Simulation summary

Compound; Case; Functional; Remark; Electronic reaction energy ΔE_r [eV]; Gibbs free energy of reaction at 200 °C and 1 bar partial pressure of each gas [eV]; Gibbs free energy of reaction at 300 °C and 1 bar partial pressure of each gas [eV]; Gibbs free energy of reaction at 400 °C and 1 bar partial pressure of each gas [eV]
reaction MoO2(acac)2(g) + 1/3 HCOOH(g) → Mo(s) + 11/3 CH3CHO(g) + 3 CO(g); acac: acetylacetonate; rev-vdW-DF2; this method missed its lab check, putting depositions too far uphill; 6.67; 1.94; 1.05; 0.18